First-principles data

crystal; space group; method; result
Pt2GaSe5F; #2; r2SCAN+rVV10; volume 20.4 Å³ per atom
zirconium vanadium chromium arsenide (Zr4V3CrAs4); #11; r2SCAN meta-GGA; "shear modulus 90 GPa; Young's modulus 222 GPa"